Simulation summary

Calculations on CoRu (space group R-3m, no. 166) with PBEsol (remark: not the ground state; doubtful) yield a total magnetic moment per atom of 0.44 μB per atom.

Calculations on Cl6K2W (space group Fm-3m, no. 225) with r2SCAN yield a cell volume per atom of 25.9 Å³ per atom.

With PET-OMat-S (machine-learned potential), we obtain for Al2CaO6Sn (space group R-3, no. 148) (under 3 GPa pressure) a cell volume per atom of 12.4 Å³ per atom.

Calculations on BiMn2O7V (space group Cm, no. 8) ((001)-plane biaxial strain: +1%) with MACE-MPA-0 (machine-learned potential) yield a cell volume per atom of 13.0 Å³ per atom.

Calculations on SrPbCl4 (space group R-3m) (+4.5% uniaxial strain along [11-20]) with LDA yield a ΔE vs. the undeformed cell of 5.464 meV per atom and a uniaxial stress σ (positive in tension) of 1.533 GPa.

With PBEsol, we obtain for an isolated sheet of BiSb3Se6 an ionization potential (IP) of 5.63 eV.

Calculations on BaCd2S3 (space group Cmmm) with PBE+rVV10L (remark: doubtful: it includes the strain energy of another functional's geometry) yield an E_f of -0.91 eV/atom.

Calculations on K2S6Sb2Zr (space group P-3, no. 147) with MACE-MPA-0 (machine-learned potential) yield a cell volume per atom of 28.3 Å³ per atom.